Calculated properties

r2SCAN+D3(BJ) predicts that neutral V_Mo (site 1 of 2) in orthorhombic TaNbMo2S8 (Pmm2, No. 25) (24-atom cell, from the pure elements) has a defect formation energy of 6.98 eV.
r2SCAN meta-GGA gives orthorhombic Pd2Ge3 (Pnma, No. 62) a lattice constant a of 16.79 Å, a unit cell dimension b of 3.236 Å and a cell length c of 6.340 Å.
DFT (PBEsol) predicts that Ge_Ga in cubic MnRuCoGa (F-43m, No. 216) (1 in 8) has a substitution energy of -0.18 eV.
DFT (PBEsol) predicts that neutral V_Zn (site 2 of 2) in tetragonal Pt12AgZn3 (P4/mmm, No. 123) (32-atom cell, from the pure elements) has a defect formation energy of 2.22 eV.
r2SCAN meta-GGA predicts that neutral V_Te (next to 2 In) in monoclinic In2Ga2STe5 (Cm, No. 8) (30-atom cell) has an average outward breathing displacement of the defect's nearest neighbours of -0.510 Å and a greatest distance moved by any host atom of 0.650 Å.
DFT (PBEsol) predicts that Au_Pd in orthorhombic Co3PdNi4 (Pmm2, No. 25) (1 in 4) has an electronic density of states near the Fermi level (within about 0.4 eV) of 1.201 states/eV per atom, a spin polarisation in the vicinity of the Fermi level of -65.50 %, a net magnetic moment of the simulation cell (spin only) of 31.44 Bohr magnetons and a maximum local spin moment of 1.790 Bohr magnetons.
AM05 predicts that neutral V_Ti in O3-type NaTiS2 (28-atom cell) has an electronic density of states near the Fermi level (within about 0.4 eV) of 0.401 states/eV per atom.
HSE06 hybrid DFT predicts that neutral Ge_Fe (site 2 of 2) in hexagonal MnFe6Ge (P-6m2, No. 187) (24-atom cell, from the pure elements) (remark: doubtful: it includes the strain energy of another functional's geometry) has a defect formation energy of 0.00 eV.
r2SCAN meta-GGA predicts that the (110) surface of LiTl (Pm-3m) (7.2 Å film) has an E_surf of 0.50 J/m2.
r2SCAN meta-GGA predicts that the (101) surface of U2SbN2 (I4/mmm) (7.3 Å film) has an electronic density of states near the Fermi level (within about 0.2 eV) of 0.622 states/eV per atom, a spin polarisation in the vicinity of the Fermi level of 90.54 % and a maximum local spin moment of 1.703 Bohr magnetons.
DFT-LDA gives Sc_Ba in monoclinic BaSrHfZrO6 (P2_1, No. 4) (1 in 4) (remark: doubtful) a net magnetic moment of the simulation cell (spin only) of 0.478 Bohr magnetons and a maximum local spin moment of 0.256 Bohr magnetons.
DFT (PBEsol) predicts that rhombohedral GdTlS2 (R-3m, No. 166) has a maximum local spin moment of 6.922 Bohr magnetons.
r2SCAN+D4 gives a freestanding sheet of rhombohedral CaZnAsCl (R-3m, No. 166) (2 layers) a valence band maximum below the vacuum level of 5.04 eV.
r2SCAN meta-GGA gives orthorhombic Pd2In (Pnma, No. 62) a volume of 16.6 A^3/atom.
SG4 predicts that neutral O_i in tetragonal ScCu6Si2 (P4/mmm, No. 123) (36-atom cell) has an electronic density of states near the Fermi level (within about 0.4 eV) of 0.335 states/eV per atom.
HSE06 hybrid DFT gives the (101) surface of Sc5RhPd4 (P4/mmm) (12.8 Å film) (remark: doubtful: it includes the strain energy of another functional's geometry) an E_surf of 1.68 J/m2.
r2SCAN meta-GGA predicts that Sc4SbTe3 (Cmmm) has a lattice constant a of 8.351 Å, a unit cell dimension b of 11.80 Å, a cell length c of 4.164 Å, a calculated density of 5.539 g/cm³, an average nearest-neighbor distance of 2.912 Å and an average distance between Sb and its 6 nearest neighbours of 2.880 Å.
HSE06 hybrid DFT gives Cu_Pt in tetragonal RuPtNi2Al4 (P4/mmm, No. 123) (1 in 4) (remark: doubtful: it includes the strain energy of another functional's geometry) a substitution energy of 2.11 eV.
r2SCAN meta-GGA predicts that the (100) surface of AgPbSeF (P4/nmm) (6.1 Å film) has a calculated band gap of 0.60 eV.
r2SCAN+SOC predicts that neutral V_Si (next to 2 Si and 2 Sn) in orthorhombic SnSi2Ge3 (Pmm2, No. 25) (24-atom cell, from the pure elements) has a defect formation energy of 2.40 eV.
HSE06 hybrid DFT gives neutral V_As (site 3 of 3) in tetragonal La2MnPt3As4 (P-4m2, No. 115) (30-atom cell, from the pure elements) (remark: not the ground state; doubtful: it includes the strain energy of another functional's geometry) a defect formation energy of 2.57 eV.
DFT (PBEsol) gives monoclinic Zr3MoRu2Si3 (Cm, No. 8) an electronic density of states near the Fermi level (within about 0.4 eV) of 0.386 states/eV per atom.
r2SCAN meta-GGA predicts that the (100) surface of Ta7Nb (I4/mmm) (9.3 Å film) has an E_surf of 2.52 J/m2.
BEEF-vdW predicts that Si_Bi in hexagonal Au2SnBi (P-6m2, No. 187) (1 in 8) has an electronic density of states near the Fermi level (within about 0.4 eV) of 0.409 states/eV per atom.